bare, unpassivated (001) surface of the C54 polymorph of TiSi₂, surface Ti atom (bonded to 8 Si, and to I of the adsorbate; 0.1 Å above the adsorbate-free surface's top heavy atom; one of 2 alike) beside intact adsorbed HfI4, coverage 0.64 per nm² / r²SCAN+rVV10 (remark: the thin slab distorts; the surface is metastable, as it has a lower form) / min. Ti-Si bond distance: 2.59 Å / maximum Ti–Si bond length: 2.86 Å / d(Ti–I_ads): 2.94 Å